Computed values

| Crystal | Space group | Method | Result |
|---|---|---|---|
| CdZnAs4 | Cc, monoclinic | HSE06 | theoretical smallest direct band-gap energy E_g,dir 1.67 eV |
| D03 TaW3 | - | r²SCAN | √⟨v_F²⟩ 8.44 10⁵ m/s |
| TbAl | Pm-3m, cubic | r²SCAN | shear modulus G 38 GPa; tensile modulus 95 GPa |
| YMg3As3 | R-3 | r²SCAN | bulk modulus 59 GPa |